First-principles data

CH3CH2I* dissociation to CH2CH2I* + H* on CH2CHCHCH2/Mo(110) with 1.8 CH2CHCHCH2 species/nm², 1.12 nm² of surface per periodic cell / RPBE//rev-vdW-DF2 (remark: the layer has a lower arrangement that the search missed; the saddle is mainly another motion than the bond's breaking; further bonds break past the saddle) / reaction barrier measured from the adsorbed reactant: 0.27 eV
interstitial H in amorphous In2O3 (in cells of 150 atoms), Δμ = 0 relative to ½H2, EF = CBM, sample 4 with 150 atoms / HSE06 (relaxed in HSE06) (remark: a learned potential made the glass; the activation energy is too high, to judge by measurements on In-Ga-Zn oxides) / E_f + Em (lowest formation energy, long-range migration barrier), q = +1: -0.39 eV
O vacancy close to the interface of a HfO2/SiO2 gate stack on Si0.5Ge0.5(001) biaxially strained to match Si, 0.3 Å into the Si0.5Ge0.5 from interface 1, the upper (001) face of Si0.5Ge0.5 against SiO2, total charge +1, reaction: Si-H-Si → Si-Si + H on a nearby anion / HSE06 + transition-state theory with a kT/h prefactor (remark: one path at one site in one model; the products have a lower arrangement; not checked against measurements) / log10(k_reverse [s⁻¹]) at 125 °C, incl. ZPE: -3.1 / log10(k_reverse [s⁻¹]) at 400 °C, incl. ZPE: 3.7
hydroxylated monoclinic HfO2(001) slab carrying 7.6 bridging OH groups per square nanometer, band of the bend of OH bonded to two Hf (mixed with the antisymmetric Hf-O stretch of O bonded to three Hf; the 4th highest in wavenumber of 4 such; one mode per cell) at the reacting site before the step O-H* + (O)2HfCl2* → (O)3HfCl* + HCl (earlier: HfCl4 binds at O-H and loses Cl as HCl, then the grafted group loses Cl as HCl to another O-H; one surface proton had also moved), cell covering 1.1 square nanometres / r2SCAN+rVV10 (remark: such values missed their lab check in r2SCAN+rVV10; less sure, as it couples to atoms that were held) / wave number (harmonic): 656 cm⁻¹